First-principles data

Compound & Symmetry & Case & Functional & Remark & Result \\
\hline
Ir$_{2}$Ca$_{3}$O$_{6}$ & R-3c & - & PBEsol & - & calculated lowest direct bandgap 1.110 eV \\
Ga$_{2}$La & P6/mmm & -1% [1-100] uniaxial strain & PET-OMat-S (machine-learned potential) & - & E(ε) − E(0) 0.864 meV/atom; longitudinal stress in uniaxial tension (+) or compression (−) -1.144 GPa \\
CrRbSe$_{2}$ & R-3m & ↑↓↑↓ spin order & LDA & - & net magnetization 0.00 μ_B/atom \\
MoNbSe$_{4}$ & Pmma & - & r2SCAN+D3(BJ) & - & calculated density 6.582 g/cm^3; mean NN distance 2.545 angstrom; a-axis length 12.85 angstrom; unit-cell edge length b 3.383 angstrom; unit-cell edge length c 5.861 angstrom \\
C5H5ClIAs & #11 & at 1 GPa & TASK & doubtful & orientationally averaged effective hole mass (harmonic average) 5.535 mₑ \\
AlCo$_{4}$B & I422 & parallel spins & PBEsol+SOC & - & net magnetization 0.61 μ_B/atom \\
Pt$_{2}$HfSe$_{5}$Te & P3m1 & - & rVV10 & - & ΔE$_{f}$ -0.57 eV/atom \\
SnTa$_{2}$O$_{6}$ & C2/m & -2.4% (001) biaxial strain, out-of-plane dimension fixed & r²SCAN & - & electron band mass 0.93 mₑ \\